alpha-Cu3V2O8 (P-1), (012)-oriented surface by r²SCAN+U -> surface energy 0.8 J/m2
Y3Ir3Al (Cmcm), (041) surface by r2SCAN -> surface energy 1.5 J/m2
SrCaAl4O8 (Imm2), (310) surface by r2SCAN -> surface energy 1.5 J/m2
Cd31RuSe32 (P1), (010)-oriented surface by r2SCAN -> surface energy 0.3 J/m2
NaCu2S2 (P-3m1), (10-11)-oriented surface by r2SCAN -> surface energy 0.3 J/m2
Hf2TaSi2 (P4/mbm), (211)-oriented surface by r2SCAN -> surface energy 2.3 J/m2
Zr15MoO32 (P1), (012)-oriented surface by r2SCAN -> surface energy 1.4 J/m2
delta-NbNi3, (100)-oriented surface, spin polarization neglected by r2SCAN -> surface energy 2.4 J/m2
TiRh (P4/mmm), (101) surface by r2SCAN -> surface energy 1.8 J/m2
AgZnInTe3 (C2221), (100) surface by r²SCAN+rVV10 -> surface energy 0.5 J/m2
Sc5Pb3 (P63/mcm), (10-10)-oriented surface by r2SCAN -> surface energy 1.1 J/m2
UFeB4 (Pbam), (211)-oriented surface by r²SCAN+rVV10 -> surface energy 2.7 J/m2
Nb4CuSi (P4/mcc), (001) surface by r2SCAN -> surface energy 2.5 J/m2
Hg8Zn3TiTe12 (P1), (01-1) surface by r²SCAN+rVV10 -> surface energy 0.4 J/m2
AgCuIn2Sn2S8 (Imm2), (121)-oriented surface by r²SCAN+rVV10 -> surface energy 0.6 J/m2
CoGa15Bi8P8 (C2), (010)-oriented surface by r²SCAN+rVV10 -> surface energy 0.8 J/m2